First-principles data

formula & case & functional & remark & result \\
\hline
Gd replacing a host Hf atom at the head-to-tail 90° domain wall lying in the (011) plane of orthorhombic Hf$_{0.5}$Zr$_{0.5}$O$_2$ (Pca2_1, No. 29) & a twin that exchanges b and c, by the operation (a,c,b), cations ordered in planes that alternate along a, charge -1, defect at (0, 0, 0) of the non-polar parent's cell, one defect per 75 Å² of wall & PBEsol on r2SCAN+rVV10 geometries & not checked against measurements; the periodic cell distorts the wall's potential step; the wall slides freely from some places; a deeper place may be missing; uncorrected for its images' field, which can attract the wall & binding energy to the wall (positive if they attract) 0.066 eV \\
a vacancy of O at the 180° domain wall on (010) in polar orthorhombic (Pca21) Hf0.5Zr0.5O2 & with the tetragonal pattern kept and the polar layers in register, cations ordered in planes that alternate along c, at -2% biaxial strain across the polar axis, charge 0, defect at (0.25, 0.75, 0.25) of the non-polar parent's cell, 3-fold O site, one defect per 53 Å² of wall & r2SCAN+rVV10 & not checked against measurements & binding energy to the wall (positive if they attract) 0.140 eV; size of its energy difference between the two domains 0.038 eV \\